Bis(ethylbenzene)molybdenum adsorbed on monoclinic ZrO₂(-111), hydroxylated (4.5 bridging OH per nm²) (1.33 nm² periodic slab model) was studied in r²SCAN+rVV10, where its change in the cell's dipole moment on adsorption (positive if its positive end points outward) equals 0.31 e Å, its zero-point correction to the adsorption energy equals 0.03 eV and its harmonic entropy of adsorption (250 °C, 1 bar) equals -204 J/(mol K). Ni on Zn's site in wurtzite ZnO (P63mc) (in its lowest form at each charge) was studied in DD-r²SCAN (remark: not checked against measurements), where its transition level above valence band (+1/0) equals 1.28 eV, its pressure coefficient of the transition level's height above the valence band (+1/0) equals -2 meV/GPa and its pressure coefficient of the transition level's depth below the conduction band (+1/0) equals 17 meV/GPa. Experiment gives ZnO (P63mc) a defect level below the conduction band of 0.036 eV (single crystal, for Ni, donor, Ni 7.0e17 cm-3, Hall effect vs temperature). Within PBEsol ΔSCF on r²SCAN+rVV10 geometries, an Al atom (bonded to 2 C and Cl, and to O of the surface) of intact adsorbed AlMe2Cl on OH- and H-passivated Si(100)-2×1 (one of each per dimer, OH lining one side of the row and H the other) (at a coverage of 0.85/nm²) (remark: its lab check passed, but had no case like this; its calibration, in a metal, may not carry over) is found to have a core-level Al 2p3/2 binding energy (from the vacuum level of the adsorbate-free surface, calibrated to one measured line) of 77.70 eV. Within HISS + transition-state theory with a kT/h prefactor, oxygen vacancy (V_O) close to the interface between amorphous SiO₂ and amorphous InGaZnO₄ (0.3 Å into the amorphous SiO2 from interface 1, total charge +2, reaction: H in the O vacancy + H on a nearby anion → the vacancy + H2) (remark: one path at one site in one model; the H2 is bound to the site; not checked against measurements) is found to have a log10 of the zero-point-corrected forward rate per second (at 125 °C) of -11.3 and a log10 of the zero-point-corrected forward rate per second (at 400 °C) of -1.2. A Hf atom (bonded to 6 O at 2.01 to 2.16 Å; 3.4 Å into the amorphous HfO2 from the electrode's outer plane) in a stack of W(110)/a-HfO₂/W(110) stack with 6.2 extra O atoms per nm² was studied in LAK ΔSCF on r²SCAN geometries (remark: atoms' shifts narrowly missed their lab check; one small model of the interface; the stack has a lower, rebuilt form; a final state screened by an electron from the metal, up to 1 eV under the poorly screened one; the oxide's binding energies are probably too high), where its difference of the Hf 4f binding energy from that of gaseous HfF4 (the solid's counted from the Fermi level, and the gas's from the vacuum level) equals -8.16 eV. a gallium dangling bond back-bonded to three nitrogen atoms near the interface of SiO₂ with the (1-100) surface of GaN (0.7 Å into the GaN from interface 2, total charge 0, reaction: Ga• + H2 → Ga-H + H) was studied in HSE06 (remark: one path at one site in one model; a doubtful saddle; no saddle lies above both ends; not checked against measurements), where its energy of the transition state relative to the neutral dangling bond alone and H2 in the gas equals 1.34 eV. O-vacancy defect in an a-Ga-Zn-O film composition of Ga:Zn = 1:1 (atomic) (sample-averaged, EF = CBM, ½O₂ reference) was studied in HSE06 (relaxed in HSE06) (remark: a learned potential made the glass; not checked against measurements), where its lowest formation energy plus long-range migration barrier (charge +2) equals 4.95 eV. the gas-phase dissociation SnMe3(NCO) → SnMe2(NCO) + CH3 was studied in PBE0-D3(BJ)//ωB97X-D3(BJ) (remark: not checked against measurements), where its bond dissociation energy at 0 K equals 2.85 eV. Within PBEsol, Al self-diffusion along the coincidence interface of Al(111) with N-terminated TiN(111) (13:12 lattice match, 16.1° rotation, strains of -1.7% and -1.7% in TiN) (remark: the same calculation in r2SCAN missed its lab check; an idealized interface; the clean interface may be only metastable; may depend on the cell's width) is found to have a formation energy of the Al self-interstitial of 2.13 eV. An O atom (bonded to 2 Ga and 2 Zn; 3.62 Å from the defect) at interstitial H (charge +1; as a hydroxyl; nearest metals Ga at 2.4 Å, Ga at 2.6 Å, Zn at 2.7 Å, Zn at 2.9 Å and In at 3.2 Å) in a-InGaZnO₄ (low density, 4.75 g/cc) was studied in r²SCAN (remark: such values missed their lab check; a learned potential made the glass; the sign means little, as η is near 1), where its quadrupole coupling C_Q of ¹⁷O equals -2.37 MHz and its field-gradient asymmetry η equals 0.97. Within ωB97M(2) with measured sublimation enthalpies, the reaction 2 MoOF4(g) + 3/2 CH3OH(g) → Mo(s) + MoO2F2(g) + 3/2 CO(g) + 6 HF(g) (remark: the same calculation in ωB97M-V missed its lab check) is found to have a reaction enthalpy at 298 K of 2.12 eV. Within PBE0-D3(BJ)//ωB97X-D3(BJ), the gas-phase dissociative ionization e⁻ + PH(OMe) → PH⁺ + OCH3 + 2 e⁻ (remark: not checked against measurements) is found to have a thermochemical threshold energy at 0 K of 13.45 eV. The reaction Hf(NMe2)4 → C8H23HfN4* + H* (by C-H scission; Hf(NMe2)4 = tetrakis(dimethylamido)hafnium) at a full inhibitor layer of p-toluidine (bound by toluidine → C7H8N* + ½ H2; 2.0 per nm²) on bare W(110) slab (supercell area 1.48 nm², p_gas = 10 Pa) was studied in transition-state theory on rev-vdW-DF2//r²SCAN+rVV10 (remark: not checked against measurements; an unconfirmed saddle; assumes that the H is carried off; the inhibitors move aside, over an unknown barrier; with estimated vibrations), where its log10 of the net rate per site in s⁻¹, ignoring competing reactions (150 °C) equals -16.7, its log10 of the net rate per site in s⁻¹, ignoring competing reactions (250 °C) equals -14.8 and its log10 of the net rate per site in s⁻¹, ignoring competing reactions (350 °C) equals -13.5. Within r²SCAN+rVV10, In adatom on a free-standing graphene monolayer with one missing C atom (as adsorbed) (remark: this method missed its lab check) is found to have a distance from the sheet's mid-plane of 2.28 Å. Within scalar-relativistic ωB97M-V, a free pair of neutral nitrogen and cobalt atoms (lowest state identified, spin-unrestricted SCF) (remark: unlike r2SCAN's) is found to have a net number of unpaired spins (1.2 Å apart) of 0.00 and a net number of unpaired spins (1.3 Å apart) of 0.00. Within LDA, t-phase Hf₀.₅Zr₀.₅O₂ (P42/nmc) with 6.25% Sc (cation-site basis) and 1.56% compensating O vacancies (O-site basis) (-1% biaxial strain relative to the polar phase's (111) plane, lowest-energy orientation for this phase, one Hf₁₅Zr₁₅Sc₂O₆₃ SQS cell) (remark: the same calculation in r2SCAN+rVV10 missed its lab check) is found to have a mean static permittivity (at fixed strain) of 45.0, a static permittivity normal to the film (at fixed strain, with its fourfold axis at about 55° to the film's normal) of 55.2, a lowest principal static permittivity (at fixed strain) of 20.6, a middle principal static permittivity (at fixed strain) of 42.6 and a highest principal static permittivity (at fixed strain) of 71.9.